{"formula": "a-SiO2 (4.1 OH/nm²)", "case": "reaction O-H* + ZrCl4 → O-ZrCl3* + HCl at a full inhibitor layer of (dimethylamino)trimethylsilane (bound by SiMe3(NMe2) + H* → SiC3H9* + C2H7N; 2.8 per nm²), less one molecule per cell,, supercell area of 1.45 nm²", "xc": "r2SCAN+rVV10", "remark": "one patch of a glass that a learned potential made; the slab has a lower form", "reacting H···Cl separation at the transition state [angstrom]": 1.45, "reacting Zr···O separation at the transition state [angstrom]": 2.14, "reacting O···H separation at the transition state [angstrom]": 1.37, "reacting Zr···Cl separation at the transition state [angstrom]": 2.78}